Calculated properties

## zincblende ZnTe, Cu interstitial
r2SCAN+rVV10 with HSE06 band edges results
remark: a lower state may be missing; the guest may have taken a host atom's site
E_ZPL (hole capture, initial charge -1): 1.76 eV
structural relaxation energy after a defect of charge -1 captures a hole: 0.17 eV
mean phonon energy E_ph for capture of a hole by the -1 charge state: 19 meV
lower-bound Huang-Rhys factor for capture of a hole by the defect with charge -1: 8.9
classical energy barrier for hole capture by multiphonon emission at charge -1: 3.73 eV
full width at half maximum of the emission band at 300 K for hole capture at charge -1: 0.23 eV